* orthorhombic MgZnO2 (Pmc2₁) doped with F at 1.56% of the O sites, i.e. 6.6×10²⁰ F per cm³, ordered alloy, periodic array of neutral dopants, site beside 2 Mg and 2 Zn, at the undoped r2SCAN lattice, site symmetry m: r2SCAN meta-GGA (remark: not checked against measurements; another form is close in energy, and other methods may prefer it) mean radius R_1 of the first coordination shell of F 2.160 angstrom, shortest F nearest-neighbor distance 2.007 angstrom, maximum F–ligand bond length 2.308 angstrom, F off-center displacement 0.11 angstrom, average bond length of the replaced host atom before doping 1.977 angstrom, mean stress-free linear lattice strain 0.182 %